Simulation summary

Cs2S2O8 (P21/c) by DFT-r2SCAN => energy above hull 66 meV/atom, cohesive energy 4.09 eV/atom, density 3.45 g/cm³; vs observed: density 3.47 g/cm³ (monoclinic)
NaTiVO5 (No. 15) by DFT-r2SCAN => nearest neighbours (V–O) 1.70 Å, nearest neighbours (Ti–O) 1.87 Å, nearest neighbours (Na–O) 2.30 Å
AgCuF4 (I4/mcm) by r2SCAN+U => unscreened plasma energy of free electrons 1.33 eV, least unscreened plasma energy over polarisations 1.24 eV, lowest plasmon 1.24 eV, width of clear window above plasmon 0.00 eV, sunlight absorbed by an opaque piece 79 %, daylight through a 10 nm film 88 %
AuSn3 (No. 121) by DFT-r2SCAN => states at the Fermi level per eV per atom of its element (Au 5d) 0.081, states at the Fermi level per eV per atom of its element (Sn 5s) 0.069, states at the Fermi level per eV per atom of its element (Sn 5p) 0.41
CuRuI6 (C2/m) by r2SCAN+U+rVV10 => states at Fermi level with spin-orbit coupling 0.83 per eV per atom
Rb3MgH5 (No. 140) by DFT-r2SCAN => energy above hull 15 meV/atom, cohesive energy 2.03 eV/atom, density 2.48 g/cm³
MnInVF6 (No. 5) by r2SCAN+U => electron density of states mass 17 m_e, effective density of conduction states at 300 K 1.7e+21 per cm³, distance to the next conduction band of its spin 1.57 eV, distance to the conduction bottom of the other spin 1.28 eV, hole mass 4.6 m_e, hole density of states mass 3.8 m_e
ErCo3Si2 (No. 74) by DFT-r2SCAN => reflectance (450 nm) 42 %, reflectance (550 nm) 47 %, reflectance (633 nm) 53 %, reflectance (650 nm) 53 %
ZrTi5Ru6 (No. 71) by DFT-r2SCAN => unscreened plasma energy of free electrons 4.05 eV, least unscreened plasma energy over polarisations 3.78 eV, lowest plasmon 10.74 eV, sunlight absorbed by an opaque piece 44 %, daylight through a 10 nm film 11 %, width of hyperbolic range 0.00 eV
Mg2GeTe4 (No. 62) by r2SCAN+rVV10 => mean Bader basin volume (Mg) 6.8 Å³, mean Bader basin volume (Ge) 20.3 Å³, mean Bader basin volume (Te) 44.5 Å³
CoPd2 (No. 12) by DFT-r2SCAN => shear modulus 57.3 GPa, Young's modulus 155 GPa, Poisson ratio 0.35, density 10.9 g/cm³, hydrostatic bulk modulus 176 GPa, universal anisotropy index 0.69
Sc2SiAs (No. 63) by DFT-r2SCAN => elastic constant (C11) 178 GPa, elastic constant (C12) 46.4 GPa, elastic constant (C13) 73.3 GPa, elastic constant (C22) 191 GPa, elastic constant (C23) 30.8 GPa, elastic constant (C33) 183 GPa
LaZn2Al2 (No. 139) by DFT-r2SCAN => permittivity at 633 nm (ε1) 0.70, permittivity at 633 nm (ε2) 27
lanthanum pyrosilicate (La2Si2O7) (No. 12) by DFT-r2SCAN => field gradient Vzz (La) 18.7 ×10²¹ V/m², field gradient's asymmetry (La) 0.51, quadrupole coupling size (La) 93.4 MHz, highest NQR line (La) 19.5 MHz, field gradient Vzz (Si) 2.24 ×10²¹ V/m², field gradient's asymmetry (Si) 0.16
MgAg4 (No. 71) by DFT-r2SCAN => states at the Fermi level 0.27 per eV per atom
SrGdCuTe2Se (No. 63) by r2SCAN+rVV10 => formation energy -1.5 eV/atom
CsRb2PaO4 (No. 12) by DFT-r2SCAN => volume 21 Å³/atom
KAgTeF6 (P3) by DFT-r2SCAN => energy above hull 49 meV/atom, cohesive energy 3.46 eV/atom, density 4.60 g/cm³, formation energy with spin-orbit coupling -2.202 eV/atom
C7H7N3O2 (No. 7) by r2SCAN+rVV10 => distance to the next valence band 0.00 eV
KSbF4 (No. 59) by DFT-r2SCAN => electrons per atom (filled shells, K 3p) 6.0, band centre from the valence band top (filled shells, K 3p) -11.15 eV, electrons per atom (filled shells, Sb 5s) 1.6, band centre from the valence band top (filled shells, Sb 5s) -5.34 eV, electrons per atom (filled shells, Sb 5p) 1.2, band centre from the valence band top (filled shells, Sb 5p) -3.85 eV
C30H24CuN6O10S2 (No. 2) by r2SCAN+SOC => orbital moments (spins along [0.48 0.34 1], Cu) 0.020 μB, orbital moments (spins along [−0.81 1 −0.07], Cu) 0.022 μB
LaNi2Al9 (P6/mmm) by DFT-r2SCAN => width of hyperbolic range 0.00 eV, mean interband ε2 from 800 to 2500 nm 45
Ra3Bi2O6 (No. 139) by DFT-HSE06 => calculated band gap 1.3 eV
YMn2C2 (Fddd) by DFT-r2SCAN (remark: metallic, and in good metals electrons carry most of the heat) => bulk over shear modulus 1.79, longitudinal sound speed 6.15 km/s, transverse sound speed 3.48 km/s, mean sound speed 3.87 km/s, Debye temperature 504 K, minimum lattice thermal conductivity 1.4 W/(m K)
KAg2NbSe4 (No. 40) by r2SCAN+rVV10 => mean Bader basin volume (K) 25.2 Å³, mean Bader basin volume (Ag) 22.8 Å³, mean Bader basin volume (Nb) 14.9 Å³, mean Bader basin volume (Se) 36.6 Å³
Ba4SbI3 (No. 13) by r2SCAN+rVV10 => electrons per atom (filled shells, I 5p) 5.7, band centre from the Fermi level (filled shells, I 5p) -5.61 eV
Ta2Fe3Si (No. 194) by DFT-r2SCAN => unscreened plasma energy of free electrons 2.44 eV, least unscreened plasma energy over polarisations 2.22 eV, lowest plasmon 21.42 eV, sunlight absorbed by an opaque piece 40 %, daylight through a 10 nm film 19 %, width of hyperbolic range 0.00 eV
Gd3Al4CmO12 (No. 6) by DFT-r2SCAN => mean Bader charge (Gd) 2.16 e, mean Bader charge (Al) 2.59 e, mean Bader charge (Cm) 2.11 e, mean Bader charge (O) -1.58 e
V4GeC2P (No. 187) by DFT-r2SCAN => field gradient Vzz (Ge) -17.3 ×10²¹ V/m², field gradient's asymmetry (Ge) 0.00, quadrupole coupling size (Ge) 81.9 MHz, highest NQR line (Ge) 13.6 MHz, field gradient Vzz (C) 0.23 ×10²¹ V/m², field gradient's asymmetry (C) 0.00
Y3Ir2Ag (P4/mmm) by DFT-r2SCAN => mean Bader basin volume (Y) 14.8 Å³, mean Bader basin volume (Ir) 27.7 Å³, mean Bader basin volume (Ag) 27.8 Å³
BaAu6Sn4 (No. 174) by DFT-r2SCAN => electrons per atom (filled shells, Sn 5p) 2.8, band centre from the Fermi level (filled shells, Sn 5p) -3.21 eV
C12H18O5 (No. 2) by r2SCAN+rVV10 => formation energy -0.3 eV/atom